Hg$_3$Zn$_3$Se$_4$Te$_2$ (Cm) by hybrid DFT (HSE06) => minimum first-shell coordination distance d$_{min}$ of Te 2.626 Å, maximum first-shell bond length around tellurium 2.791 Å
Mo$_4$SSe$_3$Te$_4$ (Cm) by r2SCAN+rVV10 => minimum first-shell coordination distance d$_{min}$ of Te 2.707 Å, maximum first-shell bond length around tellurium 2.736 Å
monoclinic ordered Cu$_{2}$GeTe$_{0.5}$S$_{0.5}$Se$_{2}$ (Cm, No. 8) by hybrid DFT (HSE06) => minimum first-shell coordination distance d$_{min}$ of Te 2.541 Å, maximum first-shell bond length around tellurium 2.644 Å
Cs$_4$Li$_3$AgTi$_2$Te$_8$ (C2) by DFT (r2SCAN) => minimum first-shell coordination distance d$_{min}$ of Te 2.619 Å, maximum first-shell bond length around tellurium 2.815 Å
Cu2CdSnSeTe3 (Cm) by DFT (r2SCAN) => minimum first-shell coordination distance d$_{min}$ of Te 2.576 Å, maximum first-shell bond length around tellurium 2.844 Å